Simulation summary

We ran DFT-r2SCAN on Na₂Li₂PdH₄ (#139) and found that its volume is 11.6 Å^3/atom.

We ran DFT-PBEsol on Zr3InC (Pm-3m) and found that its ΔEf is -0.61 eV per atom.

When PbLaLuS₄ (#62) is calculated with DFT-r2SCAN, the mass density is 6.20 g cm⁻³, the energy relative to competing phases is 30 meV atom⁻¹ and the cohesive energy per atom is 5.18 eV per atom.

When As₈O₁₁ (#1) is calculated with DFT-HSE06, the ΔEf is -1.11 eV per atom.